DFT results

ωB97X-D3(BJ) run on transition state of the gas-phase oxidative addition Rh(acac)(cod) + HCl → RhH(acac)(cod)Cl, singlet path; acac: acetylacetonate, cod: 1,5-cyclooctadiene finished: absolute value of the imaginary frequency = 648 cm^-1, Σq_Hirshfeld (atoms of reactant 1) = 0.21 e
ωB97X-D3(BJ) run on gas-phase protonolysis TS for TaCl5 + CH3OH → Ta(CH3O)Cl4 + HCl, S = 0 pathway finished: absolute value of the imaginary frequency = 668 cm^-1, Σq_Hirshfeld (atoms of reactant 1) = -0.06 e
ωB97X-D3(BJ) run on transition state of the gas-phase reaction RuCp2 + Si(OH)3(Si(OH)3) → Ru(Si(OH)3)Cp + Si(OH)3(cyclo[CHCHCHCHCH]), singlet path, step 2 of 2; second reactant: a molecular model of an oxygen vacancy, which is an Si-Si bond; surface modeled: silica finished: absolute value of the imaginary frequency = 110 cm^-1, r_Ru–Si (extra reactant–reactant bond) = 2.93 angstrom, Ru-Si MBO (additional reactant–reactant bond) = 0.21, Σq_Hirshfeld (atoms of reactant 1) = 0.20 e
ωB97X-D3(BJ) run on transition state of the gas-phase ligand exchange Ru(EtCp)(dmpd) + AlH3 → RuH(dmpd) + AlH2(EtCp), singlet path, step 1 of 2; dmpd: 2,4-dimethylpentadienyl finished: absolute value of the imaginary frequency = 294 cm^-1, r_Ru–Al (extra reactant–reactant bond) = 3.06 angstrom, Ru-Al MBO (additional reactant–reactant bond) = 0.18, Σq_Hirshfeld (atoms of reactant 1) = 0.29 e
ωB97X-D3(BJ) run on WOCl4 + H → WOCl3 + HCl abstraction transition state in the gas phase, along the doublet reaction coordinate finished: absolute value of the imaginary frequency = 687 cm^-1, Σq_Hirshfeld (atoms of reactant 1) = -0.03 e, total spin population on the atoms of the first reactant = 0.28
ωB97X-D3(BJ) run on TS for the homogeneous vapor-phase exchange of ligands that converts WCl6 and Si2H6 into WHCl5 and SiH3SiH2Cl, S = 0 pathway finished: absolute value of the imaginary frequency = 90 cm^-1, r_W–Si (extra reactant–reactant bond) = 3.19 angstrom, W-Si MBO (additional reactant–reactant bond) = 0.17, Σq_Hirshfeld (atoms of reactant 1) = -0.08 e
ωB97X-D3(BJ) run on the transition state of the gas-phase silylation AlF3 + SiH4 → Al(SiH3)F2 + HF, singlet path finished: absolute value of the imaginary frequency = 726 cm^-1, r_Al–H (extra reactant–reactant bond) = 1.85 angstrom, Al-H MBO (additional reactant–reactant bond) = 0.15, Σq_Hirshfeld (atoms of reactant 1) = -0.12 e
ωB97X-D3(BJ) run on transition state of the gas-phase reaction Ru(cyclo[CHCHCHCHN])(EtCp) + Si(OH)4 → Ru(cyclo[CHCHCHCHN])(OSi(OH)3) + EtCpH, singlet path; second reactant: a molecular model of a silanol, in a model with no Si-H; surface modeled: silica; EtCpH: 1-ethylcyclopentadiene finished: absolute value of the imaginary frequency = 1269 cm^-1, Σq_Hirshfeld (atoms of reactant 1) = 0.24 e